Computed values

crystal & system & method & remark & binding energy of occupied level 19 counted down from the HOMO, degenerate levels counted once [eV] & binding energy of occupied level 20 counted down from the HOMO, degenerate levels counted once [eV] & binding energy of occupied level 21 counted down from the HOMO, degenerate levels counted once [eV] & binding energy of occupied level 22 counted down from the HOMO, degenerate levels counted once [eV] \\
\hline
gaseous Nb(SiMe3)F4 & name: tetrafluoro(trimethylsilyl)niobium & G0W0@ωB97X-D3(BJ)//ωB97X-D3(BJ) & not checked against measurements & 22.4 & 23.3 & 35.2 & 36.2 \\